First-principles data

## Pt3TeSe5 [P31m]
DFT-LDA results
remark: doubtful: it includes the strain energy of another functional's geometry
heat of formation: -0.41 eV/atom